First-principles data

HISS predicts that a single silicon vacancy near the boundary between SiO2 and (001) Si0.75Ge0.25 epitaxially strained to Si (at a depth of 2.2 Å in the Si0.75Ge0.25 from interface 1, with 1 Ge + 3 Si as nearest neighbors) (remark: one site in one model; includes a wider rearrangement of the stack; the carrier is trapped on other atoms nearby; its rebonding leaves an atom further out short of a bond; not converged with the cell's size; the same calculation in HSE06 missed its lab check) has a Hubbard U of the defect level, U_eff, with q = -1 as the middle charge state of 0.22 eV.